Q: What does r2SCAN with the RPA's correction give for a Va_O× center in ScSnO₂ (space group R-3m)?
A: The RPA-corrected oxygen vacancy formation energy is 5.15 eV.

Task: estimate the B3LYP result for Ba₈Sr₇Bi₈MgIn₈O₄₈ (space group P1).
Answer: net magnetization 0.0 μB per atom

Q: What does a learned potential, on slabs that it relaxed and DFT didn't give for Hf3Ni3Sb4 (space group I-43d)?
A: The Wulff-averaged surface energy from slabs optimized by a machine learning interatomic potential without DFT relaxation is 1.68 J/m2, the Wulff area fraction of the main facet family from slabs relaxed with a machine-learning potential but not with DFT is 31 %, the flatness of the Wulff polyhedron based on surface slabs relaxed only with a machine-learned force field is 1, the elongation of the equilibrium crystal shape from slabs relaxed with a machine-learned potential rather than DFT is 1 and the sphericity Ψ of the Wulff construction from slabs optimized with a machine-learned interatomic potential and not with DFT is 0.99.

Task: estimate the hybrid DFT (HSE06) result for Zr₃TiO₈ (space group I-42m).
Answer: calculated smallest direct gap 5.22 eV

Task: estimate the hybrid DFT (HSE06) result for Fe11Ti5O24 (space group P1) (remark: the magnetic order is undecided).
Answer: highest magnetic moment on any atom 3.93 Bohr magnetons, μ_0M_s 0.34 T and energy gain of the FM state over the most stable alternative spin configuration -85 meV per magnetic atom

Q: What does DFT (r2SCAN) give for MnCo₅Ga₄ (space group R-3m)?
A: The transport spin polarisation Pt (negative for minority spin) is 0.00 %, the smallest unscreened plasma frequency for any polarisation direction is 0.98 eV, the highest Drude plasma frequency along any direction is 4.17 eV, the resistivity–mean free path product is 14.4 10⁻¹⁶ Ω m², the product of bulk resistivity and mean free path along the most favourable axis is 9.8 10⁻¹⁶ Ω m² and the resistivity scaling figure of merit ρ0 × λ (worst axis) is 184.2 10⁻¹⁶ Ω m².

Task: estimate the DFT (r2SCAN) result for Cr4Al (space group I4/m).
Answer: net magnetization 0.0 μB per atom

Q: What does GW (G0W0@r2SCAN) give for Bi₃AsSe₃ (space group P2₁/m) (start: r²SCAN)?
A: The calculated band gap Eg is 0.9 eV.